Calculations on Co4Pd3Ni3 (P3m1) with HSE06 yield a density of states within about 0.4 eV of the Fermi level of 0.423 states/eV per atom, a spin polarisation near the Fermi level of -42.99 % and a largest spin moment on one atom of 2.311 μB. Calculations on tetragonal Y2ZnSb4 (P-4m2, tetragonal) with HSE06 yield a density of states within about 0.4 eV of the Fermi level of 0.237 states/eV per atom. With AM05, we obtain for trigonal HfTa3Mn8 (P3m1, trigonal) (remark: doubtful: it includes the strain energy of another functional's geometry) an energy of formation of -0.17 eV per atom. With MACE-MPA-0 (machine-learned potential), we obtain for the (100) surface of tetragonal Sc4IrBi2 (I4/mcm, tetragonal) (11.0 Å thick film) a surface energy of 0.89 J/m². Calculations on triclinic CrAu8Ag2 (P-1, triclinic) with HISS (remark: not the ground state) yield a calculated band gap of 0.00 eV. With HSE06, we obtain for the (10-10) surface of hexagonal SrMgAl4 (P6/mmm, hexagonal) (12.0 Å thick film) (remark: doubtful: it includes the strain energy of another functional's geometry) a surface energy of 1.01 J/m². Calculations on the (10-10) surface of hexagonal YNiSn (P-62m, hexagonal) (12.5 Å thick film) with optPBE-vdW yield a work function of 3.49 eV. Calculations on a slab cut parallel to the (001) plane of Rh3Ni4 (thickness ≈ 12 Å, indexed as {100} in the underlying cubic cell) with HSE06 yield a density of states within about 0.2 eV of the Fermi level of 0.520 states/eV per atom, a spin polarisation near the Fermi level of -50.23 % and a largest spin moment on one atom of 1.123 μB.